First-principles data

MgAsO3 in R-3 was studied in HISS+SOC, where its calculated smallest direct gap equals 4.128 eV. Within mTASK, Cu2SiCl6 in R3 is found to have a calculated smallest direct gap of 2.856 eV. Within evGW0@r²SCAN, HgAl2Se2Te2 in C2 is found to have a calculated smallest direct gap of 2.337 eV. PdSe2Br6 in P-1 (at 2 GPa) was studied in TASK, where its calculated smallest direct gap equals 1.479 eV. ordered Rb2Se0.5Te0.5 in R-3m (-3.6% isotropic strain within the (11-20) plane) was studied in evGW0@r²SCAN, where its calculated smallest direct gap equals 3.762 eV. Within DSH, K2Li2PtO4 in C2/m (+1% uniaxial strain along [001]) is found to have a calculated smallest direct gap of 5.056 eV. When SiC (cubic, F-43m) is measured, the smallest direct gap is 6.0 eV (300 K). silicon carbide in P-6m2 was studied in DFT (LDA), where its calculated smallest direct gap equals 1.802 eV. Within hybrid DFT (HSE06), BaScGeF in P4/nmm (same cell size and shape as BaAlGeF) (remark: doubtful) is found to have a calculated smallest direct gap of 0.502 eV. ordered Sn0.75Ge0.25O2 in Pmmm was studied in DFT (LDA), where its calculated smallest direct gap equals 0.796 eV. ordered Ge0.5Sn0.5S1.5Se0.5 in Pm was studied in HISS, where its calculated smallest direct gap equals 1.538 eV. Within hybrid DFT (HSE06), FeSeS in Pmn21 (shear strain of +2.25% between the [010] and [001] directions) is found to have a calculated smallest direct gap of 2.478 eV. HfZrN2O in I4mm (at 12 GPa) was studied in MS0, where its calculated smallest direct gap equals 2.569 eV. Within hybrid DFT (HSE06), Sr2HgO3 in R-3m is found to have a calculated smallest direct gap of 3.885 eV. Within hybrid DFT (HSE06), Mg4Cu4As3P in I4mm (remark: doubtful) is found to have a calculated smallest direct gap of 0.546 eV. Mg5ZnTe6 in P-31m (+2% strain along [0001], no Poisson relaxation) was studied in r²SCAN+rVV10, where its calculated smallest direct gap equals 0.360 eV. Within N12-SX, Sb4S3SeTe2 in R3m is found to have a calculated smallest direct gap of 0.466 eV.